Crystal; Space group; Case; Method; Result
Ca3RhIn3Ge2; -; (10-10) film, about 13 Å thick (on the ordered crystal's own axes), with Y for the outermost Ca; HSE; work function 3.5 eV
PtPd4Cu3; Pmma; neutral Pd-on-Pt antisite, 32-atom cell, from the pure elements; PET-MAD-S 1.6 (machine-learned potential); formation energy 0.2 eV
In3Ga3As2Sb4; Pmm2; Si substituting for Ga (site 1 of 3), 1 in 6; PET-MAD-S 1.6 (machine-learned potential); substitution energy 1.1 eV
Sc₅CN₄ (110) surface; I4/m; 10.1 Å slab; r²SCAN; density of states within about 0.2 eV of the Fermi level 0.292 states/eV per atom
CoCuAl; P21/m; -; r²SCAN; "density of states within about 0.4 eV of the Fermi level 0.477 states/eV per atom; spin polarisation near the Fermi level -48.66 %; largest spin moment on one atom 1.770 μB"
NaIBr₂ (112̄0) surface; P6₃/mmc; 11.5 Å slab; r²SCAN+D3(BJ); surface energy 0.2 J/m2
Hf₃MgN₄; Pm3̄m; neutral vacancy on the N sublattice (VN) (next to 4 Hf and 2 Mg), calculated in a cell of 32 atoms; rev-vdW-DF2; density of states within about 0.4 eV of the Fermi level 0.187 states/eV per atom
MoYBa₂O₆; Fm3̄m; -; vdW-DF3-opt1; density of states within about 0.4 eV of the Fermi level 0.371 states/eV per atom